Computed values

Rh<sub>2</sub>NiAl intermetallic (P4/mmm, no. 123) was studied in DFT-r2SCAN, where its reflectance (450 nm) equals 58 %, its reflectance (550 nm) equals 61 %, its reflectance (633 nm) equals 62 % and its reflectance (650 nm) equals 62 %. CdGaSbO5 (C2/c) was studied in DFT-r2SCAN, where its field gradient Vzz (Cd) equals 17.0 ×10²¹ V/m², its field gradient's asymmetry (Cd) equals 0.04, its field gradient Vzz (Ga) equals 3.15 ×10²¹ V/m², its field gradient's asymmetry (Ga) equals 0.91, its quadrupole coupling size (Ga) equals 13.0 MHz and its highest NQR line (Ga) equals 7.37 MHz. CaSb<sub>2</sub>P (P4mm, no. 99) was studied in r²SCAN+rVV10, where its nearest neighbours (Sb–P) equals 2.45 Å, its nearest neighbours (Ca–P) equals 2.90 Å and its nearest neighbours (Sb–Sb) equals 3.05 Å. Within DFT-r2SCAN, Ca<sub>8</sub>IrPd<sub>2</sub> intermetallic (Cm, no. 8) is found to have a nearest neighbours (Ca–Pd) of 2.84 Å and a nearest neighbours (Ca–Ir) of 2.93 Å. the barium gold antimonide BaAu<sub>4</sub>Sb<sub>4</sub> (P4<sub>2</sub>/n, no. 86) was studied in r²SCAN+rVV10, where its mean Bader charge (Ba) equals 1.37 e, its mean Bader charge (Au) equals -0.58 e and its mean Bader charge (Sb) equals 0.24 e. RaH2Cl4 (Fddd) was studied in r²SCAN+rVV10 shifted to the HSE06 gap, where its refractive index at long wavelengths equals 1.67, its electronic permittivity equals 2.79, its refractive index at 589 nm equals 1.69, its birefringence at long wavelengths equals 0.134, its birefringence at 589 nm equals 0.143 and its Abbe number equals 45. Within DFT-r2SCAN, MnAgZn4 (P4/mmm) is found to have a field gradient Vzz (Mn) of 0.91 ×10²¹ V/m², a field gradient's asymmetry (Mn) of 0.00, a quadrupole coupling size (Mn) of 7.23 MHz, a highest NQR line (Mn) of 2.17 MHz, a field gradient Vzz (Ag) of 3.43 ×10²¹ V/m² and a field gradient's asymmetry (Ag) of 0.00. CaHfZn<sub>17</sub> intermetallic (R3m, no. 160) was studied in DFT-r2SCAN, where its computed band gap equals 0.00 eV.